Computed values

Within HSE06 on r2SCAN+rVV10 geometries, N/F anion-site codoped P21/c monoclinic HfO2 at 3.12% and 3.12% of anion sites respectively (stress-free, Hf32O60N2F2 cell) (remark: not checked against measurements) is found to have a HOMO energy relative to the polar Pca2_1 phase, anion-aligned of 0.00 eV and a conduction band edge relative to that of the polar Pca21 phase, with levels aligned at the anions of -0.31 eV.

the nonpolar orthorhombic Pbcn polymorph of ZrO2 in which Sc occupies 6.25% of the metal positions and Cl occupies 3.12% of the anion positions (stress-free, one quasi-random Zr30Sc2O62Cl2 cell) was studied in HSE06 on r2SCAN+rVV10 geometries (remark: not checked against measurements), where its HOMO energy relative to the polar Pca2_1 phase, anion-aligned equals -0.28 eV and its conduction band edge relative to that of the polar Pca21 phase, with levels aligned at the anions equals 0.18 eV.